Computed values

At the EAM (force field) level, Ag1 Ti3 (space group #223) shows a wavenumber of the lowest-lying optical phonon at the Brillouin zone centre (negative if imaginary) of 67.89 1/cm. At the DFT (r2SCAN) level, Be1 Ge2 Mg1 P4 (space group #82) (-3.6% biaxial strain in (001), no Poisson relaxation) shows a wavenumber of the lowest-lying optical phonon at the Brillouin zone centre (negative if imaginary) of 110.8 1/cm, an average high-frequency dielectric constant of 9.185 and a static refractive index n(0) averaged over directions of 3.031. According to PET-OMat-S (machine-learned potential), Cu2 Pt1 Ti1 (space group #123) has a wavenumber of the lowest-lying optical phonon at the Brillouin zone centre (negative if imaginary) of 88.51 1/cm. At the PET-OMAD-S (machine-learned potential) level, Mo2 W1 (space group #69) (same cell size and shape as NbMo2) shows a wavenumber of the lowest-lying optical phonon at the Brillouin zone centre (negative if imaginary) of 124.7 1/cm. According to hybrid DFT (HSE06), Mg1 Mo2 Si2 (space group #127) has a wavenumber of the lowest-lying optical phonon at the Brillouin zone centre (negative if imaginary) of 163.1 1/cm. According to hybrid DFT (HSE06), Ge2 Hg1 Pd1 Y1 (space group #119) has a wavenumber of the lowest-lying optical phonon at the Brillouin zone centre (negative if imaginary) of 52.25 1/cm. According to HISS, dicalcium silicide (space group #225) has a wavenumber of the lowest-lying optical phonon at the Brillouin zone centre (negative if imaginary) of 197.8 1/cm. At the DFT (LDA) level, tetragonal scheelite BiVO4 (space group I41/a) shows a wavenumber of the lowest-lying optical phonon at the Brillouin zone centre (negative if imaginary) of 75.32 1/cm. At the DFT (PBEsol) level, Mo1 Ni1 Pt2 (space group #123) shows a wavenumber of the lowest-lying optical phonon at the Brillouin zone centre (negative if imaginary) of 91.22 1/cm. At the PBEsol+SOC level, Rh3 Sb1 (space group #221) (-2.4% (001) biaxial strain) shows a wavenumber of the lowest-lying optical phonon at the Brillouin zone centre (negative if imaginary) of 116.9 1/cm. At the hybrid DFT (HSE06) level, Ba3MgN2O (space group P4/mmm) shows a wavenumber of the lowest-lying optical phonon at the Brillouin zone centre (negative if imaginary) of 20.89 1/cm. According to rVV10, Sb2SSeTe (space group P21/m) has a wavenumber of the lowest-lying optical phonon at the Brillouin zone centre (negative if imaginary) of 28.56 1/cm. At the DFT (PBEsol) level, B4P2AsSb (space group Pmm2) shows a wavenumber of the lowest-lying optical phonon at the Brillouin zone centre (negative if imaginary) of 133.6 1/cm. At the PET-OMat-S+D3(BJ) (machine-learned potential) level, beta-indium monoselenide (space group #194) (ε_[1-100] = -1%, uniaxial) shows a wavenumber of the lowest-lying optical phonon at the Brillouin zone centre (negative if imaginary) of 16.77 1/cm. According to MACE-MPA-0 (machine-learned potential), Li1 O6 Pb2 Sc1 (space group #146) has a wavenumber of the lowest-lying optical phonon at the Brillouin zone centre (negative if imaginary) of 107.0 1/cm. At the r2SCAN+D3(BJ) level, As1 S1 Si1 (space group #2) (ε_[100] = +2.4%, uniaxial) shows a wavenumber of the lowest-lying optical phonon at the Brillouin zone centre (negative if imaginary) of 112.3 1/cm. According to DFT (r2SCAN), BeZn3SSe3 (space group P3m1) has a wavenumber of the lowest-lying optical phonon at the Brillouin zone centre (negative if imaginary) of 47.65 1/cm, an average high-frequency dielectric constant of 5.867, a static refractive index n(0) averaged over directions of 2.422 and a refractive index difference n_e − n_o of 0.042. At the DFT (r2SCAN) level, As1 In4 N1 P2 (space group #160) (at 4 GPa) shows a wavenumber of the lowest-lying optical phonon at the Brillouin zone centre (negative if imaginary) of 33.30 1/cm. According to PET-MAD-S 1.6 (machine-learned potential), Cu2AlBSe4 (space group I-4) (-3% uniaxial strain along [001]) has a wavenumber of the lowest-lying optical phonon at the Brillouin zone centre (negative if imaginary) of 66.73 1/cm. According to DFT (PBEsol), Cu4 S3 Se3 Zr2 (space group #8) (-4.5% biaxial strain in (001), no Poisson relaxation) has a wavenumber of the lowest-lying optical phonon at the Brillouin zone centre (negative if imaginary) of 43.32 1/cm. At the MACE-MPA-0 (machine-learned potential) level, Au1 Ba1 Si3 (space group #107) shows a wavenumber of the lowest-lying optical phonon at the Brillouin zone centre (negative if imaginary) of 92.26 1/cm. According to hybrid DFT (HSE06), As1 Ba1 Co1 O6 (space group #149) (same cell size and shape as BaRhAsO6) has a wavenumber of the lowest-lying optical phonon at the Brillouin zone centre (negative if imaginary) of 81.74 1/cm. At the PET-MAD-S 1.6 (machine-learned potential) level, dinickel boride (space group #140) (-1% (001) biaxial strain) shows a wavenumber of the lowest-lying optical phonon at the Brillouin zone centre (negative if imaginary) of 113.4 1/cm. According to DFT (PBEsol), CsNa2SbSeS3 (space group Cm) has a wavenumber of the lowest-lying optical phonon at the Brillouin zone centre (negative if imaginary) of 42.86 1/cm, an average high-frequency dielectric constant of 4.199 and a static refractive index n(0) averaged over directions of 2.049.